Simulation summary

We ran r2SCAN+rVV10//rev-vdW-DF2 on the reaction Mo(CH2CHCH2)Cp(CO)2* → MoCp(CO)2* + CH2CHCH2* on Mo(321) precovered with 6.6 CO per nm² (1.67 nm² cell) (remark: the same calculation in rev-vdW-DF2 missed its lab check on clean surfaces' barriers; an adsorbate's ring lies on the surface, and has nearly left its metal; the barrier may be far too high, as the path may not begin at the reactant's lowest pose; the saddle is mainly another motion than the bond's breaking) and found that its forward activation barrier from the adsorbed reactant is 0.48 eV.
When the second transition state in the aqueous cleavage of the Si-H bond of SiH(CH3)2-H (a cluster model of hydrogen-rich SiC or SiCO) by F⁻ (3 further explicit waters, etchant at 1 mol/L, associative path; at this point: Si-H breaks) is calculated with B3LYP-D4/C-PCM, the Si(central)–H(leaving) bond length is 2.533 angstrom and the modulus of the imaginary frequency ω$_{i}$ is 175 1/cm.
When Ge (Fd-3m) with Cd on 1.56% of the Ge sites (6.8×10²⁰ cm⁻³) (periodic array of neutral dopants, at the undoped r2SCAN lattice, no spin-orbit coupling, conduction band edge taken at L) is calculated with HSE06 on r2SCAN geometries (remark: not checked against measurements; the band is ill-defined at some k-points; the mass is rough, as the band is strongly mixed), the zone-folding-corrected Fermi velocity ratio v$_{F}$(doped)/v$_{F}$(undoped band) is 0.96.
We ran HSE06 on Si on C's site near the interface of SiO2 on 4H-SiC(11-20) (0.5 Å into the 4H-SiC from interface 1, at a site bonded to 4 Si) (remark: one site in one model; includes a wider rearrangement of the stack; involves a charge that breaks a bond of the interface's own; this method missed its lab check) and found that its effective correlation energy U for defect charge q = +1 is -0.06 eV, its effective correlation energy U for defect charge q = 0 is 2.21 eV and its effective correlation energy U for defect charge q = -1 is -0.19 eV.